{"formula": "InGaZnO₄ in the amorphous state", "case": "O atom (bonded to 2 In and 1 Zn; 3.89 Å from the defect) at interstitial H (charge +1; as a hydroxyl; nearest metals Zn at 2.2 Å, Zn at 2.4 Å, In at 2.5 Å, Ga at 2.7 Å and Ga at 2.8 Å)", "xc": "LAK on r2SCAN geometries", "remark": "such values missed their lab check; a learned potential made the glass", "oxygen-17 quadrupolar coupling C_Q [MHz]": 5.18}
{"formula": "amorphous phase of In-Ga-Zn-O with 4:2:3 cation stoichiometry", "case": "O atom (bonded to 2 In, 1 Ga and 1 Zn; to 2 In and 1 Ga without the defect; 2.63 Å from the defect) at an O vacancy holding one H (charge +1; as H on metal; the missing O was bonded to 1 In, 1 Ga and 1 Zn; nearest metals Ga at 2.0 Å, Zn at 2.0 Å, In at 2.2 Å, In at 3.2 Å and In at 3.3 Å)", "xc": "HSE06 on r2SCAN geometries", "remark": "such values missed their lab check; a learned potential made the glass; includes a lasting rearrangement of the glass", "oxygen-17 quadrupolar coupling C_Q [MHz]": 4.44}